[LAK ΔSCF on r2SCAN geometries] amorphous In-Ga-Zn-O (In:Ga:Zn = 1:4:1), O atom (neighbours Ga at 1.82 Å (which has 4 O), Ga at 1.87 Å (4 O), Ga at 2.19 Å (5 O); 2.62 Å from the defect) at an O vacancy (charge +2; the missing O was bonded to 2 Ga and 1 Zn; nearest metals Ga at 1.6 Å, Ga at 2.4 Å, Zn at 2.7 Å, Ga at 3.0 Å and Ga at 3.5 Å) (remark: not checked against measurements; a learned potential made the glass; includes a lasting rearrangement of the glass; without the cell's charged background, about 0.2 eV higher per unit of positive charge): ΔBE(O 1s) relative to the O mean in the defect-free film = 0.65 eV
[HISS] Si dangling bond back-bonded to two Si and one O near the Al₂O₃/Si(001) interface, 0.6 Å into the Si from interface 2, the lower (001) face of Si against Al2O3, total charge 0, reaction: Si• + HF → Si-F + H (remark: one path at one site in one model; the released atom ends up bonded, not free; an end point may not be fully relaxed; more than one step, with one saddle converged; not checked against measurements): energy at the top of the minimum-energy path relative to the unreacted neutral dangling bond and isolated HF = 1.18 eV